According to DFT-PBEsol, the SrNiCu₂Ga₄(101̄0) surface (R3̄m, No. 166) (5.9 Å slab) has a γ_surf of 1.18 J m-2.
At the SevenNet-l3i5 (machine-learned potential) level, a neutral In-on-Hf antisite (next to 2 Hf, 2 In and 10 Zn) in Hf2Zn3In (Fmmm) (36-atom cell, from the pure elements) shows an E_f of 0.47 eV.
According to DFT (LDA), a neutral Nb antisite on the Cr site (Nb_Cr) in a sheet of NbCr₂Se₆ (27-atom host supercell) has a D(E) averaged from about 0.4 eV below to about 0.4 eV above EF of 0.473 states/eV per atom, a spin polarization around the Fermi energy of 12.24 % and a maximum spin magnetic moment on a single atom of 2.270 μ_B.
When Si0.8Ge0.2 (alloy, amorphous) is measured, the optical gap is 1.62 eV (film, hydrogenated (a-Si1-xGex:H), glow discharge). At the DFT-HSE06 level, the GeSi₄(001) surface (I4₁/amd, No. 141) (H-capped slab of thickness 13.7 Å) shows a theoretical band gap Eg of 1.52 eV.
At the PET-OMat-S (machine-learned potential) level, La2Ni2AsP (P-6m2) shows a volume per atom of 19.9 Å3/atom.
At the HLE17 level, a sheet of HfSnS4 (C2/c) (1 layer) shows a direction-averaged hole mass mh (harmonic mean) of 0.570 m_0.
According to DFT-r2SCAN, CaMgRu2O6 (P312) (remark: not the ground state) has a total magnetic moment per atom of 0.23 μ_B/atom.
At the DFT-r2SCAN level, a neutral H interstitial defect (Hᵢ) in HfGe₃O₈ (C2/m, No. 12) (36-atom host supercell) shows a maximum displacement of a host atom from its unrelaxed position of 0.205 Å.
According to vdW-DF2, the (001) face of LaTaO₄ (lanthanum tantalate) (I4₁/a, No. 88) (5.7 Å slab) has a γ_surf of 0.85 J m-2.
According to DFT-r2SCAN, the (100) surface of KMnTe2 (I-4m2) (8.5 Å film) has a γ_surf of 0.29 J m-2.
According to r2SCAN+rVV10, the (11-20) surface of Ni2SnSb (P-6m2) (9.8 Å film) has a WF of 4.77 eV.
According to DFT-PBEsol, a (110)-oriented slab of Pt₄Pd₅Zn₄ (around 14 Å in thickness, indices relative to the ordered structure's axes, outermost Pt exchanged for Ir) has a total magnetic moment per atom of 0.08 μ_B/atom.
According to mTASK, an ultrathin sheet of Mo₃S₂SeTe₃ (Cm, No. 8) (N = 2 layers) (remark: doubtful) has an electron affinity of 4.51 eV.
At the DFT-HSE06 level, the (11-20) surface of hexagonal perovskite RbCoCl3 (P63/mmc) (10.4 Å film) (remark: doubtful: the cell's symmetry or starting geometry may have kept it from a lower structure) shows a theoretical band gap Eg of 3.66 eV.
According to DFT-r2SCAN, Ta₂Nb₁₀Sn₃As (Pmmm, No. 47) has a D(E) averaged from about 0.4 eV below to about 0.4 eV above EF of 0.936 states/eV per atom.
According to DFT-HSE06, Ag₂Zn₂TeO₆ (C2/m, No. 12) has a theoretical band gap Eg of 2.13 eV.
According to DFT-r2SCAN, TlCr₅Se₈ (P1̄, No. 2) has a maximum spin magnetic moment on a single atom of 3.070 μ_B.
At the DFT-r2SCAN level, CdHg₃S₃Se (R3m, No. 160) shows a unit-cell parameter a of 4.233 Å and a cell parameter along the c axis of 41.50 Å.
According to DFT-HSE06, a neutral Al vacancy defect (Vac_Al) in BaAl₂Se₂Te₂ (Cccm, No. 66) (28-atom host supercell) has a theoretical largest Eg near the Fermi energy of 0.879 eV, a theoretical energy separation between the highest filled and lowest empty states of 0.854 eV, a total spin moment ms of the cell of 1 μ_B and a maximum spin magnetic moment on a single atom of 0.291 μ_B.
At the DFT-r2SCAN level, a neutral Hf vacancy in HfTi4C5 (I4/m) (40-atom cell) shows a mean outward relaxation of the nearest neighbours around the defect of 0.038 Å and a maximum displacement of a host atom from its unrelaxed position of 0.059 Å.
At the DFT-PBEsol level, the Y₄RuPt₃(110) surface (P4/mmm, No. 123) (12.1 Å slab) shows a WF of 3.46 eV.
At the DFT-r2SCAN level, the CoNi₂Cu(112̄0) surface (R3̄m, No. 166) (6.2 Å slab) shows a ⟨dNN⟩ of 2.379 Å, a film thickness measured between the outermost atomic centers of 4.936 Å and a minimum atomic pair distance r_min of 2.325 Å.
According to MS1, the SrPdP(100) surface (I4₁md, No. 109) (10.5 Å slab) has a theoretical band gap Eg of 0.00 eV.
At the DFT-HSE06 level, a neutral H interstitial in Lu2Te3 (Fddd) (40-atom cell) shows a theoretical largest Eg near the Fermi energy of 1.284 eV and a theoretical energy separation between the highest filled and lowest empty states of 0.000 eV.